{"compound": "NaCuCl2", "space_group": "P3m1", "system": "(11-20) surface, 8.1 Å film", "method": "PBE+D2", "ionization energy [eV]": 4.59}
{"compound": "WSSe", "system": "phosphorus incorporated on the sulfur sublattice in a sheet, sublattice concentration 1/12", "method": "PBE0@PBE", "remark": "doubtful", "ionization energy [eV]": 6.28}
{"compound": "rock-salt NaCl", "space_group": "Fm-3m", "system": "(001) surface, 5.6 Å film", "method": "DFT-LDA", "ionization energy [eV]": 6.78, "experiment": "NaCl (Fm-3m): ionisation energy = 8.54 eV (photoelectric threshold)"}
{"compound": "Ge5Si", "space_group": "#156", "system": "(11-20) slab, H-terminated 6.1 Å slab", "method": "RPBE", "ionization energy [eV]": 4.61}
{"compound": "HfZrSe3S", "system": "two-dimensional structure", "method": "GGA-PBEsol", "ionization energy [eV]": 5.62}
{"compound": "ScCdInO4", "space_group": "#160", "system": "(11-20) slab, d_slab = 6.8 Å", "method": "PBE0", "ionization energy [eV]": 6.86}
{"compound": "SnSSe", "space_group": "#156", "system": "two-dimensional structure, 1-layer-thick film", "method": "DFT-LDA", "remark": "doubtful", "ionization energy [eV]": 6.43}
{"compound": "Al4P2AsSb", "space_group": "#160", "system": "(11-20) slab, d_slab = 10.1 Å", "method": "DFT-LDA", "ionization energy [eV]": 5.20}
{"compound": "InGaAlN3", "space_group": "#8", "system": "(010) slab, d_slab = 14.7 Å", "method": "GGA-PBEsol", "ionization energy [eV]": 5.30}
{"compound": "ordered Mg0.5Zn0.5O", "space_group": "#123", "system": "(110) slab, d_slab = 8.5 Å", "method": "GGA-PBEsol", "ionization energy [eV]": 4.57}
{"compound": "NaYS2", "space_group": "R-3m", "system": "(11-20) surface, 8.0 Å film", "method": "optB88-vdW", "ionization energy [eV]": 5.29}
{"compound": "m-hafnium oxide", "system": "(010) slab, d_slab = 5.2 Å", "method": "GGA-PBE", "ionization energy [eV]": 3.90}